Formula, System, Theory, Remark, Result
bare zinc-blende ZnS(110), "etch step *SH + *SH → *S + H2S(g) (H2S forming from SH and a neighbouring SH; once the site has reacted with 2 HF), 1.22 nm² cell", r2SCAN+rVV10, the initial surface may have a lower form; the saddle covers only a later part of the step; the saddle may be that of another motion, "zero-point energy correction to the activation barrier, measured from the initial state of the path -0.03 eV"
(101)-oriented alpha-cristobalite SiO2 with a silanol number of 4.9 OH/nm2 (all single silanols), "reaction O-Si(OEt)3* + NH2 → O-Si(OEt)2(OCHMe)* + NH3 (hydrogen abstraction by a radical; following O-H* + Si(OEt)4 → O-Si(OEt)3* + EtOH; the grafted Si is bonded to one O of the surface), computational cell spanning 1.63 nm^2", r2SCAN+rVV10, -, ZPE correction to the activation energy relative to the adsorbed state -0.06 eV; zero-point energy of the transition state relative to that of the isolated reactants -0.03 eV; ZPE(separated products) − ZPE(separated reactants) 0.02 eV